First-principles data

According to r²SCAN, an H atom (neighbours Ga at 1.60 Å (which has 3 O); nearest O at 2.54 and 2.55 Å) at an O vacancy holding one H (charge +1; as H on metal; the missing O was bonded to 2 In and 2 Ga; nearest metals Ga at 1.9 Å, In at 2.2 Å, Ga at 2.6 Å, In at 2.8 Å and In at 3.5 Å) in a-InGaZnO4 (cooling rate 270 K/ps) (remark: such values missed their lab check, which had only other elements; a learned potential made the glass) has a quadrupole coupling C_Q of ²H of 0.065 MHz and a field-gradient asymmetry η of 0.13.